Calculations on an extra Ir atom in amorphous sp²-bonded BN (charge +2, mean over cells' lowest sites) with DFT (r2SCAN) (remark: this method missed its lab check; the glass is a bond-switching model; an electronic state is unsure) yield a d_min(Ir–X), X = any neighbouring atom of 1.97 angstrom.